First-principles data

Ca3LaH8 (Pm-3m) (wavelength: 633, thickness: 10) was studied in r²SCAN, where its contrast of the reflectance between polarisations at 633 nm equals 0 points.